| formula | case | functional | remark | result |
|---|---|---|---|---|
| organosilicate glass (SiCOH) with CH3/Si = 1/3 (Si$_{30}$C$_{10}$O$_{55}$H$_{30}$ model) | reaction Si-O + NH3 → Si-NH2 + H-O of one molecule with one Si-O bond, at one 1.63 Å bond picked for a low transition state, with the attacked Si bonded to 4 O, and the leaving O to 2 Si at an angle of 126° to the bond, at the transition state | r2SCAN+rVV10 | the glass is a bond-switching model | imaginary wavenumber with the rest of the glass held still 135 cm-1; distance from the attacked Si to the leaving O 2.43 Å; distance from the attacked Si to the molecule's N 1.82 Å; distance from the molecule's N to the transferred H 1.11 Å; distance from the leaving O to the transferred H 1.44 Å |
| Si$_{32}$P$_{4}$O$_{74}$ model of phosphosilicate glass with one phosphorus atom per eight silicon atoms | reaction P=O + NH3 → P(NH2)-OH of one molecule with one P=O bond, at one 1.45 Å bond picked as typical, with the attacked P bonded to 4 O, and the double bond's O to 1 P, at the transition state | r2SCAN+rVV10 | the glass is a bond-switching model | imaginary wavenumber with the rest of the glass held still 1258 cm-1; distance from the attacked P to the double bond's O 1.56 Å; distance from the attacked P to the molecule's N 1.91 Å; distance from the molecule's N to the transferred H 1.32 Å; distance from the double bond's O to the transferred H 1.20 Å |
| hydrogenated amorphous silicon carbonitride (SiCN:H) with 39% H (modelled as Si36N22C28H54) | reaction Si-C + HF → Si-F + H-C of one molecule with one Si-C bond, at one 1.92 Å bond picked for a low transition state, with the attacked Si bonded to 2 N and 2 C, and the leaving C to 1 H and 3 Si at angles of 93°, 102° and 146° to the bond, at the transition state | r2SCAN+rVV10 | the glass is a bond-switching model | imaginary wavenumber with the rest of the glass held still 593 cm-1; distance from the attacked Si to the leaving C 2.11 Å; distance from the attacked Si to the molecule's F 2.24 Å; distance from the molecule's F to the transferred H 1.19 Å; distance from the leaving C to the transferred H 1.33 Å |
| Si$_{40}$C$_{44}$H$_{60}$ model of a-SiC:H at 42 at% H | reaction Si-C + H2 → Si-H + H-C of one molecule with one Si-C bond, at one 1.89 Å bond picked as typical, with the attacked Si bonded to 4 C, and the leaving C to 2 H and 2 Si at angles of 105°, 107° and 115° to the bond, at the transition state | r2SCAN+rVV10 | the glass is a bond-switching model; the highest of 2 saddles | imaginary wavenumber with the rest of the glass held still 1202 cm-1; distance from the attacked Si to the leaving C 2.12 Å; distance from the attacked Si to the molecule's attacking H 2.50 Å; distance from the molecule's attacking H to the transferred H 1.30 Å; distance from the leaving C to the transferred H 1.29 Å |
| amorphous SiOCN with 11% H (modelled as Si40O40N18C10H14) | reaction Si-C + H2 → Si-H + H-C of one molecule with one Si-C bond, at one 1.84 Å bond picked as typical, with the attacked Si bonded to 1 O, 2 N and 1 C, and the leaving C to 2 H and 2 Si at angles of 106°, 113° and 114° to the bond, at the transition state | r2SCAN+rVV10 | the glass is a bond-switching model; other bonds change too | imaginary wavenumber with the rest of the glass held still 696 cm-1; distance from the attacked Si to the leaving C 2.19 Å; distance from the attacked Si to the molecule's attacking H 1.61 Å; distance from the molecule's attacking H to the transferred H 1.27 Å; distance from the leaving C to the transferred H 1.19 Å |
| organosilicate glass (SiCOH) with one methyl group to each Si (modelled as Si22C22O33H66) | reaction Si-O + NH3 → Si-NH2 + H-O of one molecule with one Si-O bond, at one 1.63 Å bond picked as typical, with the attacked Si bonded to 3 O and 1 C, and the leaving O to 2 Si at an angle of 133° to the bond, at the transition state | r2SCAN+rVV10 | the glass is a bond-switching model | imaginary wavenumber with the rest of the glass held still 152 cm-1; distance from the attacked Si to the leaving O 2.38 Å; distance from the attacked Si to the molecule's N 1.85 Å; distance from the molecule's N to the transferred H 1.07 Å; distance from the leaving O to the transferred H 1.61 Å |
| Si$_{44}$N$_{62}$H$_{26}$ supercell representing amorphous SiN:H with 20 at% H | reaction Si-H + CH3OH → Si-OCH3 + H2 of one molecule with one Si-H bond, at one 1.48 Å bond picked for a low transition state, with the attacked Si bonded to 1 H and 3 N, and the leaving H to 1 Si, at the transition state | r2SCAN+rVV10 | the glass is a bond-switching model | imaginary wavenumber with the rest of the glass held still 914 cm-1; distance from the attacked Si to the leaving H 1.81 Å; distance from the attacked Si to the molecule's O 1.80 Å; distance from the molecule's O to the transferred H 1.10 Å; distance from the leaving H to the transferred H 1.21 Å |
| amorphous Hf2Si2O5N2 | reaction Hf-O + H2O → Hf-OH + H-O of one molecule with one Hf-O bond, at one 1.96 Å bond picked for a low product, with the attacked Hf bonded to 6 O, and the leaving O to 2 Hf at an angle of 147° to the bond, at the transition state | r2SCAN+rVV10 | a learned potential made the glass; other bonds change too; the attacked bond doesn't fully break | imaginary wavenumber with the rest of the glass held still 888 cm-1; distance from the attacked Hf to the leaving O 2.05 Å; distance from the attacked Hf to the molecule's O 2.34 Å; distance from the molecule's O to the transferred H 1.20 Å; distance from the leaving O to the transferred H 1.28 Å |
| SiO$_{2}$ (amorphous, low density) | reaction Si-O + H2O → Si-OH + H-O of one molecule with one Si-O bond, at one 1.63 Å bond picked as typical, with the attacked Si bonded to 4 O, and the leaving O to 2 Si at an angle of 136° to the bond, at the transition state | r2SCAN+rVV10 | the glass is a bond-switching model | imaginary wavenumber with the rest of the glass held still 186 cm-1; distance from the attacked Si to the leaving O 1.94 Å; distance from the attacked Si to the molecule's O 1.77 Å; distance from the molecule's O to the transferred H 1.39 Å; distance from the leaving O to the transferred H 1.07 Å |
| hydrogenated amorphous silicon, with 10% H (modelled as H12Si108) | reaction Si-H + HF → Si-F + H2 of one molecule with one Si-H bond, at one 1.5 Å bond picked for a low product, with the attacked Si bonded to 1 H and 3 Si, and the leaving H to 1 Si, at the transition state | r2SCAN+rVV10 | a learned potential made the glass | imaginary wavenumber with the rest of the glass held still 860 cm-1; distance from the attacked Si to the leaving H 1.73 Å; distance from the attacked Si to the molecule's F 2.20 Å; distance from the molecule's F to the transferred H 1.19 Å; distance from the leaving H to the transferred H 0.98 Å |
| organosilicate glass (SiCOH) with CH3/Si = 2/3 (Si$_{27}$C$_{18}$O$_{45}$H$_{54}$ model) | reaction Si-O + NH3 → Si-NH2 + H-O of one molecule with one Si-O bond, at one 1.61 Å bond picked as typical, with the attacked Si bonded to 4 O, and the leaving O to 2 Si at an angle of 139° to the bond, at the transition state | r2SCAN+rVV10 | the glass is a bond-switching model | imaginary wavenumber with the rest of the glass held still 616 cm-1; distance from the attacked Si to the leaving O 2.37 Å; distance from the attacked Si to the molecule's N 1.81 Å; distance from the molecule's N to the transferred H 1.16 Å; distance from the leaving O to the transferred H 1.35 Å |
| amorphous SiO$_{2}$ containing one OH for every six silicon atoms (simulated as Si$_{36}$O$_{75}$H$_{6}$) | reaction Si-OH + NH3 → Si-NH2 + H2O of one molecule with one Si-OH bond, at one 1.61 Å bond picked as typical, with the attacked Si bonded to 4 O, and the leaving O to 1 H and 1 Si at an angle of 125° to the bond, at the transition state | r2SCAN+rVV10 | the glass is a bond-switching model | imaginary wavenumber with the rest of the glass held still 949 cm-1; distance from the attacked Si to the leaving O 2.08 Å; distance from the attacked Si to the molecule's N 1.80 Å; distance from the molecule's N to the transferred H 1.24 Å; distance from the leaving O to the transferred H 1.26 Å |